DFT results

CH3CH2CH3(a) → CH3CH2CH2(a) + H(a) on HfN(100)-Hf/N | optB88-vdW//rev-vdW-DF2 (remark: not checked against measurements; the program warned about an electronic state) | reaction energy with each species adsorbed separately: -0.27 eV
reaction Ti(CH3CH(CH3)O)4(NH3)* → Ti(CH3CH(CH3)O)4* + NH3* on N/Ti-terminated TiN(100) | optB88-vdW//rev-vdW-DF2 (remark: this method puts whole depositions too far uphill) | reaction energy with each species adsorbed separately: -0.32 eV
amorphous InGaZnO4 with 6.9 OH per nm², reaction C3H9OSi* + H* → C3H10OSi at a full inhibitor layer of (dimethylamino)trimethylsilane (bound by SiMe3(NMe2) + H* → SiC3H9* + C2H7N; 3.4 per nm²), 1.16 nm² cell | rev-vdW-DF2//r2SCAN+rVV10 (remark: r2SCAN+rVV10 missed its lab check on layers' densities and losses; one patch of a glass that a learned potential made; the slab has a lower form) | reaction energy before product desorption: 1.13 eV | reaction energy after desorption of the gaseous product: 2.42 eV | by-product desorption energy: 1.30 eV
NiAl(110), terrace coverage 1.1 Cl/nm², etch step *AlCl + *Cl → AlCl2(g) (the Al is an adatom, and takes Cl from the terrace), surface unit cell of 0.92 nm² | rev-vdW-DF2//r2SCAN+rVV10 (remark: not checked against measurements) | surface reaction energy before product desorption: -0.43 eV
formation of HCN* and H* from CHNH* on the Mo/N-terminated β-Mo2N(001) slab | r2SCAN+rVV10//rev-vdW-DF2 (remark: not checked against measurements) | reaction energy with each species adsorbed separately: 0.04 eV
bond scission of adsorbed BBB that gives B2* and B* on molybdenum (110) | optB88-vdW//rev-vdW-DF2 (remark: not checked against measurements) | reaction energy with each species adsorbed separately: 0.65 eV
amorphous SiO2 with 4.1 OH per nm², reaction O-H* + PCl3 → O-PCl2* + HCl, 1.45 nm² cell | r2SCAN+rVV10 (remark: not checked against measurements; one patch of a glass that a learned potential made; the slab has a lower form) | reaction energy before product desorption, relative to the separated reactants: -0.48 eV | E(separated products) − E(separated reactants): -0.09 eV | by-product desorption energy: 0.39 eV
the reaction cyclo[C(CH3)(SiI3)CHCHCHCH]* → (MeCp)* + SiI3* on Si-terminated PtSi(011) (axes b < a < c) | rev-vdW-DF2 (remark: not checked against measurements; a pose with a barely broken bond is lower) | reaction energy with each species adsorbed separately: -0.90 eV
elementary step CH2C* + * → CHC* + H* on RuAl(100) with Al termination | rev-vdW-DF2 (remark: not checked against measurements) | reaction energy with each species adsorbed separately: 0.17 eV
the reaction Si2H6* → 2 SiH3* on Ru(0001) precovered with 11.8 Si per nm², 1.02 nm² cell | r2SCAN+rVV10//rev-vdW-DF2 (remark: not checked against measurements; the surface itself rearranges; the layer rearranges into a lower form than its reference; the layer has a lower arrangement that the search missed) | reaction energy with each species adsorbed separately: -2.00 eV
clean Si(001)-2×1 with rebonded SB steps, reaction SnH4(g) → SnH3* + H* (dissociative adsorption) at two neighbouring rebonded atoms at a step's foot (bare Si and bare Si), 4.73 nm² cell | rev-vdW-DF2//r2SCAN+rVV10 (remark: not checked against measurements; a structure isn't fully relaxed; its electronic state is in doubt; the steps were kept buckled, though a level form with spins is lower in some methods) | reaction energy relative to the separated reactants: -2.44 eV
reaction Ni(EtCp)2* → Ni(cyclo[C(CHCH3)CHCHCHCH])(EtCp)* + H* on Ni/Si-terminated NiSi(111) | optB88-vdW//rev-vdW-DF2 (remark: this method puts whole depositions too far uphill) | reaction energy with each species adsorbed separately: -1.55 eV
the reaction SiCl2N(CH3)2* → SiClN(CH3)2* + Cl* on Si-terminated Mo3Si(110) | RPBE//rev-vdW-DF2 (remark: not checked against measurements) | reaction energy with each species adsorbed separately: 0.02 eV
otherwise hydrogen-terminated 4H-SiC(0001) surface with steps one bilayer high, reaction Cl* + H* → HCl(g) (recombinative desorption) at an atom of a step's edge and a top atom bonded to it (C-Cl and Si-H), surface cell area 2.62 nm² | r2SCAN+rVV10 (remark: not checked against measurements; other bonds change too; the surface rearranged as it relaxed) | overall reaction energy, products separated: 1.83 eV
hydroxylated hexagonal La2O3(0001), with 10.0 OH per nm², reaction O-H* + O-Hf(C5H5)(NMe2)2* → (O)2Hf(C5H5)(NMe2)* + HNMe2 (later ligand exchange; following O-H* + HfCp(NMe2)3 → O-Hf(C5H5)(NMe2)2* + HNMe2; the grafted Hf is bonded to one O and one OH of the surface), 1.20 nm² cell | ωB97M-V//r2SCAN+rVV10 (remark: not checked against measurements) | overall reaction energy, products separated: 0.62 eV | ΔE_rxn (separated products, best site found): 0.50 eV | ΔE_rxn (adsorbed products, before desorption): -0.11 eV | product desorption energy: 0.73 eV
reaction CH3N(CH)CHCN(CH3)CH3* + O* → CH3N(CH)CHCN(CH2)CH3* + OH* on the Co(0001) surface | RPBE//rev-vdW-DF2 (remark: not checked against measurements) | reaction energy with each species adsorbed separately: 0.40 eV